At the rev-vdW-DF2 level, an ordered monolayer of the alcohol C4H10O (R-OH → RO* + ½ H2, R = butyl) on (111) face of bare aluminum (4.84 × 10¹⁴ molecules/cm², 1 per cell) (remark: this kind of calculation missed its lab check; such tilts were far too large) shows a θ_tilt of the chains (vs surface normal) of 34 deg.